Simulation summary

[r2SCAN0] ScRhTe (F-43m): calculated smallest valence-to-conduction band gap at the same k-point = 1.958 eV
[HISS] CdPbSTe (R3m): calculated smallest valence-to-conduction band gap at the same k-point = 2.373 eV, harmonic mean of the directional hole effective masses = 0.485 m_e
[HSE06] ordered ZnSn0.5Ge0.5N2 (I-4): calculated smallest valence-to-conduction band gap at the same k-point = 2.074 eV, harmonic mean of the directional hole effective masses = 0.383 m_e, Voigt–Reuss–Hill shear modulus = 86.24 GPa, isotropic Young's modulus in the Voigt–Reuss–Hill (VRH) scheme = 221.0 GPa, single-crystal elastic constant C11 = 231.8 GPa, single-crystal elastic constant C12 = 130.0 GPa
[LDA] ordered Mg0.25Cd0.75S0.5Se0.5 (R3m), pressurized to 3 GPa: calculated smallest valence-to-conduction band gap at the same k-point = 0.791 eV